Simulation summary

- θ-CuAl2 (112)[1-10] STGB containing Mn substituted for Al, 1.21 solute atoms per nm²: DFT (PBEsol) (remark: not checked against measurements; may include another fault beside the boundary; a lower structure may exist) energy of segregation from the same kind of site in bulk CuAl2 to the most stable site (negative if bound) -0.53 eV